First-principles data

acetic acid adsorbed on a free monolayer of h-BN (coverage 0.74 per nm², intact) was studied in r2SCAN+rVV10, where its d_min(O_ads···B_surf), nonbonded equals 3.10 angstrom, its largest change in d(C–O) from the free to the adsorbed molecule equals 0.003 angstrom, its largest change in d(C–H) from the free to the adsorbed molecule equals 0.001 angstrom and its largest change in d(O–H) from the free to the adsorbed molecule equals 0.001 angstrom.